Computed values

Calculations on the gas-phase reaction CoBr2 → CoBr + Br with r2SCAN-D4//PBE0-D3(BJ) yield a bond dissociation enthalpy at 298 K of 366.4 kJ/mol.